DFT results

Compound; Symmetry; Case; Method; Remark; Result
gas-phase dissociative electron attachment e⁻ + AlMe2(iPr) → AlMe2⁻ + iPr; -; -; r²SCAN-D4//ωB97X-D3(BJ); not checked against measurements; E_th (thermochemical, 0 K) 2.01 eV
single Pd atom on defective monolayer h-BN (free-standing, single N vacancy); -; -; HSE06+rVV10 on r²SCAN+rVV10 geometries; the same calculation in r2SCAN+rVV10 missed its lab check; "E_ads at the most favorable site, referenced to the isolated atom, positive for binding 4.55 eV; transition-state energy relative to the isolated atom, for passage through the sheet -0.65 eV; energy at the global minimum site vs. adatom on the pristine sheet -3.56 eV; transition-state energy of through-layer migration, adatom on the pristine layer as reference 0.34 eV"
reaction Ru(cymene)(chd)(g) + 43/2 O2(g) → Ru(s) + 16 CO2(g) + 11 H2O(g); -; chd: 1,3-cyclohexadiene, cymene: p-cymene; CCSD(T) with measured sublimation enthalpies; -; 298 K reaction enthalpy -94.80 eV
zinc-blende ZnSe; F-43m; B on Zn's site, charge +1, no free-carrier scattering, 1e20 defects/cm³; HSE06 (partly with r²SCAN force constants) + T-matrix and Boltzmann transport; "the same calculation in r2SCAN missed its lab check on dopants that give free carriers; the defect's scattering is probably a little low"; "average rate of phonon scattering by defects at 0.5 THz from bond-stiffness changes alone 0.023 ns⁻¹; average rate of phonon scattering by defects at 1 THz from bond-stiffness changes alone 0.60 ns⁻¹; average rate of phonon scattering by defects at 1.5 THz from bond-stiffness changes alone 6.8 ns⁻¹; average rate of phonon scattering by defects at 2 THz from bond-stiffness changes alone 31 ns⁻¹; average rate of phonon scattering by defects at 3 THz from bond-stiffness changes alone 70 ns⁻¹"
bixbyite In2O3; -; complex of a zinc-for-indium substitution and a hydrogen interstitial (Zn_In–H_i), charge 0, C1 symmetry, local vibrational mode: the 2nd highest of 3, a bend or wag of H across its bond to O; PBEsol at r²SCAN's lattice; -; harmonic wavenumber 1132 cm^-1
3-layer stack of WSi2N4 in AbBcBbA CaAbAaC AcCbCcA stacking; -; stacking sequence read from the bottom up, capital letters denote anions; r²SCAN+rVV10; -; a (fixed at the monolayer value) 2.895 Å
the gas-phase ion-pair formation e⁻ + GeH(CF3) → Ge(CF3)⁺ (rearranged) + H⁻ + e⁻; -; -; CCSD(T)//ωB97X-D3(BJ); not checked against measurements; E_th (thermochemical, 0 K) 9.51 eV
amorphous InGaZnO4 of low density (5.24 g/cm³); -; In atom (bonded to 6 O at 2.09 to 2.38 Å), defect-free, quenched sample 8; r²SCAN with semicore states; "such values missed their lab check, which had only other elements; a learned potential made the glass"; C_Q (e²qQ/h) of ¹¹⁵In 219 MHz
gaseous AlMe(OiPr); -; name: isopropoxo(methyl)aluminium; binary-encounter-Bethe (BEB) theory on Hartree-Fock orbitals with an ωB97M-V threshold; not checked against measurements; "total ionization cross section at an incident electron energy of 50 eV 14.7 Å²; total ionization cross section at an incident electron energy of 70 eV 15.5 Å²; total ionization cross section at an incident electron energy of 100 eV 15.0 Å²; total ionization cross section at an incident electron energy of 200 eV 11.9 Å²; total ionization cross section at an incident electron energy of 500 eV 6.92 Å²; total ionization cross section at an incident electron energy of 1000 eV 4.18 Å²"
bare TiSi2 (001) substrate (C54 phase); -; C atom (bonded to H, C and N, and to Si of the surface) of intact adsorbed pyridine, surface coverage 0.64 nm⁻²; RPBE ΔSCF on r²SCAN+rVV10 geometries; "its lab check passed, but had no case like this; the thin slab distorts; the surface is metastable, as it has a lower form"; C 1s core-electron binding energy (CEBE) from E_F on a scale anchored to one measured line 284.95 eV
free-standing fluorite (Fm-3m) CeO2(111) slab with 2 cation layers; -; pristine surface; r²SCAN+rVV10; not checked against measurements; average bond length d_avg in cation layer 1 from the surface (mean of both sides of the slab) 2.339 Å
Rh(111) surface, no adsorbates or surface termination groups; -; "reaction TiCl3* → TiCl2* + Cl* (further dissociation; following TiCl4 → TiCl3* + Cl*; the grafted Ti is bonded to three Rh of the surface), 0.99 nm² slab cell"; RPBE//r²SCAN+rVV10; "not checked against measurements; its electronic state is in doubt; r2SCAN+rVV10's magnetism here may be an artefact"; "reaction energy ΔE 0.47 eV; reaction energy for forming the product at the most favorable site found 0.21 eV"
Σ3 (112)[1-10] symmetric tilt grain boundary in bcc Ta; -; -; RPBE; the same calculation in r2SCAN missed its lab check; E_GB 0.241 J/m^2
amorphous SiO2 with 4.1 OH/nm²; -; reaction O-H* + SiMe3(NEt2) → O-SiMe2(NEt2)* + CH4 (first ligand exchange), 1.45 nm² slab cell; r²SCAN+rVV10; "this method missed its lab check on barriers; one patch of a glass that a learned potential made"; "transition-state energy relative to the adsorbed state 1.53 eV; transition state energy with respect to the isolated reactants 0.47 eV; E_a,rev (from adsorbed products) 2.44 eV; ΔE‡_overall, largest rise from any state to a subsequent one, desorption step included 1.53 eV"
WF6* + Si* → WF5* + SiF* step on the (110) surface of W; -; -; harmonic transition-state theory on r²SCAN+rVV10//rev-vdW-DF2; "the same calculation in rev-vdW-DF2 missed its lab check on barriers; an adsorbed state has a lower form, perhaps behind a barrier"; "log10 k_fwd (s⁻¹ per site, unit coverages) at 200 °C 4.4; log10 k_fwd (s⁻¹ per site, unit coverages) at 300 °C 5.9; log10 k_fwd (s⁻¹ per site, unit coverages) at 400 °C 7.0"
indium gallium oxide (amorphous, 2 In per 1 Ga); -; "Ga atom (neighbours O at 1.82, 1.86 and 1.88 Å; nearest metal In at 3.25 Å; 2.13 Å from the defect) with the most spin in its sphere at an O vacancy (charge +1; the missing O was bonded to 1 In and 2 Ga; nearest metals Ga at 2.1 Å, Ga at 2.5 Å, In at 2.6 Å, In at 3.3 Å and Ga at 3.3 Å)"; r2SCAN meta-GGA; "a learned potential made the glass; it may ionize in a larger cell; this form is never the stable one in HSE06"; "s contribution to the local spin moment in the PAW sphere 0.114 electrons; p-orbital spin population in the atom's PAW sphere 0.096 electrons; spin-up minus spin-down d occupation in the atom's PAW sphere 0.000 electrons"
tetragonal GeO2; -; interstitial fluorine (F_i) diffusion, path: the lowest for long-range travel along one line, charge -1; r2SCAN meta-GGA; "a rival form or path lies close; not checked against measurements"; "volume of migration, defined as +∂E_m/∂p 1.4 Å³; ∂E_m/∂ε_biax in the (001) plane, tensile strain positive -28 meV/%; (∂E_m/∂ε)_min over orientations, uniaxial stress along [100], tension positive -65 meV/%; upper limit over orientations of the slope of hopping barrier versus tensile strain, uniaxial loading along [100] 51 meV/%"
N on O's site in amorphous Ga2O3; -; at an O site originally bonded to Ga at 1.86 Å, Ga at 1.86 Å, Ga at 1.91 Å; HISS; "a learned potential made the glass; not checked against measurements, and a related check on crystals missed; a single hole may be bound too weakly; one site in one model; includes a lasting rearrangement of the glass"; "(+1/0) charge transition level below the CBM 1.17 eV; (+1/0) charge transition level above the VBM 3.56 eV"
Si–O bond cleavage in the silicon oxynitride cluster model SiF3-OSi(NH2)3 by OH⁻ in aqueous solution; -; extra explicit waters: 3, etchant: 1 M, mechanism: associative; PBE0-D3(BJ)/SMD//B3LYP-D4; this method missed its lab check; "Gibbs free energy of association of the separated reactants into the reactant complex at 25 °C 32.5 kJ/mol; ΔG(INT1, adduct) at 25 °C relative to separated reactants 12.6 kJ/mol; Gibbs energy ΔG of the 2nd intermediate (addition complex) relative to the infinitely separated reactants at 25 °C -65.9 kJ/mol; free energy of adduct intermediate IM3 with respect to the isolated reactants at 25 °C -24.9 kJ/mol; Gibbs free energy of the fourth intermediate (adduct) relative to the separated reactants at 25 °C -33.4 kJ/mol; Gibbs energy change from the separated reactants to the fifth transition state (Si–O bond rupture) at 25 °C -3.1 kJ/mol"
cleavage of the HOBB(OH)2–OH bond in gas-phase B2(OH)4; -; parent molecule: tetrahydroxydiboron; CCSD(T)//ωB97X-D3(BJ); not checked against measurements; dissociation energy at 0 K 6.33 eV
amorphous InGaZnO_x (In/Ga/Zn molar ratio 1/3/2); -; "Ga atom (bonded to 4 O; 3.37 Å from the defect) at an O vacancy holding two H (charge +2; as one H on metal and a hydroxyl; the missing O was bonded to 2 Ga and 1 Zn; nearest metals Ga at 1.9 Å, Ga at 2.0 Å, Zn at 2.9 Å, Ga at 3.3 Å and Ga at 3.3 Å)"; LAK on r²SCAN geometries; "such values missed their lab check; a learned potential made the glass"; nuclear quadrupole coupling constant C_Q of ⁷¹Ga -13.2 MHz
H3O⁺-assisted cleavage of the Si–N bond of Si(NH2)F2-NHSiH3 (a Si3N4 model cluster) by HF in water; -; explicit solvation by 3 extra waters, 1 molar etchant in preassociated form, associative channel; ωB97M-V/C-PCM//B3LYP-D4; this method missed its lab check; "free energy of adduct intermediate IM3 with respect to the isolated reactants at 25 °C -54.2 kJ/mol; Gibbs energy of the fourth transition state relative to the separated reactants (Si-F forms and 2 H transfers, 25 °C) -35.2 kJ/mol; Gibbs free energy of the fourth intermediate (adduct) relative to the separated reactants at 25 °C -99.9 kJ/mol; Gibbs energy change from the separated reactants to the fifth transition state (Si–N bond rupture) at 25 °C -49.0 kJ/mol; G_rel of the product complex (25 °C, reference: infinitely separated reactants) -117.7 kJ/mol"
HfO2 in the tetragonal P42/nmc phase with 3.12% lanthanum and 3.12% niobium substitution on the cation sublattice; -; zero stress, one Hf30LaNbO64 special quasirandom structure (SQS); r²SCAN+rVV10; "not checked against measurements; the tetragonal cell is distorted, and is tetragonal only on average"; average high-frequency dielectric constant ε_∞ 4.75
zincblende Ge0.5Si0.5; F-43m; bismuth-for-germanium substitution (BiGe), ordered cell, defect charge +1; r2SCAN meta-GGA; -; "Bi–Si distance to the 4 nearest Si neighbors 2.64 Å; k_stretch(Bi–Si) for the 4 nearest Si atoms 6.9 eV/Å²"
NiSi; Pnma; -; RPBE on rescaled r²SCAN geometries; -; bulk density of states at the Fermi energy 0.276 states/(eV atom)
WC; P-6m2; free-standing 1.77 nm thick (10-10) film, 14 atomic layers, unlike faces with the top one C-terminated, 300 K, current along [1-210]; r2SCAN meta-GGA; "not checked against measurements; magnetic here, unlike the bulk, perhaps spuriously; functionals differ widely on its moments; another spin state competes"; "ballistic conductance per unit width 12.1 G₀/nm; G_ballistic/A 0.532 ×10¹⁵ S/m²; ballistic conductance per unit area relative to bulk 2.01; fraction of bulk conductivity at the same constant scattering time 2.26; G↑/(G↑ + G↓) in the ballistic limit (↑ = majority spin) 48 %"
B33 NiTi; Cmcm; r²SCAN meta-GGA geometry, axes labelled b, c, a from longest to shortest; PBEsol + Boltzmann transport with a constant mean free path; not checked against measurements; "orbital contribution to the transverse MR ratio (3-axis avg., B·λ = 100 T·nm) 1.4 %; orbital contribution to the transverse MR ratio (3-axis avg., B·λ = 1000 T·nm) 40 %; longitudinal orbital magnetoresistance Δρ/ρ at Bℓ = 100 T nm, averaged over three axes 0.60 %; longitudinal orbital magnetoresistance Δρ/ρ at Bℓ = 1000 T nm, averaged over three axes 10 %"
wurtzite GaN alloyed with La at 8.33% of the cation sites; -; (0001) film, equibiaxial strain -2%, one SQS realization, cell contents Ga44La4N48; DFT-LDA; the same calculation in r2SCAN+rVV10 missed its lab check; "high-frequency relative permittivity ε_∞ perpendicular to c 6.05; ε_∞ parallel to c 6.36"
orthorhombic (oIII, Pca2_1) Hf0.75Zr0.25O2 with 1.56% of its oxygen sites left vacant without charge compensation; -; mechanically free, single Hf24Zr8O63 SQS, monodomain, long axis as 1, polarization as 3, sign of P taken from the fluorite reference; DFT-LDA; not checked against measurements; "elastic constant C44 93 GPa; elastic constant C55 99 GPa; elastic constant C66 141 GPa"
process SnBrI(g) + e⁻ → SnI(g) + Br⁺(g) + 2e⁻; -; -; ωB97M-V//ωB97X-D3(BJ); not checked against measurements; E_th (thermochemical, 0 K) 14.89 eV
the gas-phase protolysis BCl3 + HI → BCl2I + HCl; -; -; ωB97X-D3(BJ); -; "r(B–I) for the bond formed in the first product 2.11 Å; B–I Mayer bond order in the first product (new bond) 1.32; Hirshfeld stockholder charge on the first product's boron atom 0.11 e; length of the new hydrogen–chlorine bond in the second reaction product 1.28 Å; MBO of the newly formed H–Cl bond in product 2 0.99"
process WSCl4(g) + e⁻ → WSCl3(g) + Cl⁺(g) + 2e⁻; -; -; ωB97M-V//ωB97X-D3(BJ); not checked against measurements; E_th (thermochemical, 0 K) 15.75 eV